Simulation summary

aqueous [Ru(NH2OH)2(OH)(H2O)3]²⁺, octahedral, doublet, ligand bound by 2 amine N, protonated at O on N ×2; ligand, in any protonation state: hydroxylamine by ωB97M-V/SMD//B3LYP-D4 with no outer waters => HOMO eigenvalue -9.705 eV, ε_LUMO (orbital may be diffuse) -0.935 eV, continuum solvation free energy ΔG_solv -929.3 kJ/mol, electric dipole moment with respect to the center of mass 10.10 D
aqueous [Zn(C3H4N2)(OH)(H2O)3]⁺, trigonal bipyramidal, singlet, ligand bound by 1 ring N, protonated at ring N; ligand, in any protonation state: pyrazole by ωB97M-V/SMD//B3LYP-D4 with no outer waters => HOMO eigenvalue -9.911 eV, ε_LUMO (orbital may be diffuse) 0.481 eV, continuum solvation free energy ΔG_solv -330.8 kJ/mol, electric dipole moment with respect to the center of mass 9.00 D
[Zn(C₂H₆O₇P₂)(H₂O)₄] dissolved in water, octahedral, singlet, ligand bound by 2 phosphoryl O, protonated at alcohol O and phosphoryl O ×2; ligand, in any protonation state: 1-hydroxyethane-1,1-diphosphonate by ωB97M-V/SMD//B3LYP-D4 with no outer waters => HOMO eigenvalue -9.692 eV, ε_LUMO (orbital may be diffuse) 0.421 eV, continuum solvation free energy ΔG_solv -271.8 kJ/mol, net dipole moment 20.08 D
Ni(C₂O₄)₂(H₂O)₂²⁻ (aq), octahedral, triplet, ligand bound by 4 carboxyl O; ligand, in any protonation state: oxalate by ωB97M-V/SMD//B3LYP-D4 with no outer waters => HOMO eigenvalue -9.165 eV, ε_LUMO (orbital may be diffuse) 0.785 eV, continuum solvation free energy ΔG_solv -903.8 kJ/mol, electric dipole moment with respect to the center of mass 20.96 D
[Ti(CH₃O₃S)(OH)₃(H₂O)₂] dissolved in water, distorted octahedral, singlet, ligand bound by 1 sulfuryl O; ligand, in any protonation state: methanesulfonate by ωB97M-V/SMD//B3LYP-D4 with no outer waters => HOMO eigenvalue -10.680 eV, ε_LUMO (orbital may be diffuse) 0.366 eV, continuum solvation free energy ΔG_solv -135.5 kJ/mol, net dipole moment 9.83 D
aqueous [CrO2F(OH)], tetrahedral, singlet by ωB97M-V/SMD//B3LYP-D4 with no outer waters => HOMO eigenvalue -12.157 eV, ε_LUMO (orbital may be diffuse) -1.900 eV, continuum solvation free energy ΔG_solv -34.5 kJ/mol, net dipole moment 3.53 D
[Ga(C₃H₁₀N₂)(H₂O)₄]³⁺ in aqueous solution, octahedral, singlet, ligand bound by 2 amine N; ligand, in any protonation state: 1,3-diaminopropane by ωB97M-V/SMD//B3LYP-D4 with no outer waters => HOMO eigenvalue -11.251 eV, ε_LUMO (orbital may be diffuse) 0.195 eV, continuum solvation free energy ΔG_solv -1854.2 kJ/mol, electric dipole moment with respect to the center of mass 10.65 D
MoO₂Cl₂(OH)²⁻ (aq), trigonal bipyramidal, doublet by ωB97M-V/SMD//B3LYP-D4 with no outer waters => HOMO eigenvalue -7.386 eV, ε_LUMO (orbital may be diffuse) 0.807 eV, continuum solvation free energy ΔG_solv -801.2 kJ/mol, electric dipole moment with respect to the center of mass 2.73 D
aqueous species Ni(C₆H₁₅NO₃)(H₂O)₂²⁺, octahedral, triplet, ligand bound by 3 alcohol OH and 1 amine N, protonated at coordinated alcohol O ×3; ligand, in any protonation state: triethanolamine by ωB97M-V/SMD//B3LYP-D4 with no outer waters => HOMO eigenvalue -9.764 eV, ε_LUMO (orbital may be diffuse) 0.533 eV, continuum solvation free energy ΔG_solv -794.4 kJ/mol, electric dipole moment with respect to the center of mass 3.85 D
[Ta(HPO₄)(OH)₄(H₂O)]⁻ in aqueous solution, octahedral, singlet, ligand bound by 1 phosphoryl O, protonated at phosphoryl O; ligand, in any protonation state: phosphate by ωB97M-V/SMD//B3LYP-D4 with no outer waters => HOMO eigenvalue -10.047 eV, ε_LUMO (orbital may be diffuse) 0.748 eV, continuum solvation free energy ΔG_solv -365.2 kJ/mol, electric dipole moment with respect to the center of mass 18.66 D
aqueous [WO2(C2H4NO2)(OH)(H2O)], distorted octahedral, singlet, ligand bound by 1 O on N and 1 carbonyl O, protonated at amide N; ligand, in any protonation state: acetohydroxamate by ωB97M-V/SMD//B3LYP-D4 with no outer waters => HOMO eigenvalue -9.612 eV, ε_LUMO (orbital may be diffuse) 0.769 eV, continuum solvation free energy ΔG_solv -158.9 kJ/mol, net dipole moment 16.06 D
MoOF₃(OH)₂²⁻ (aq), doublet state, octahedral geometry by ωB97M-V/SMD//B3LYP-D4 with no outer waters => HOMO eigenvalue -8.168 eV, ε_LUMO (orbital may be diffuse) 0.928 eV, continuum solvation free energy ΔG_solv -890.2 kJ/mol, electric dipole moment with respect to the center of mass 4.42 D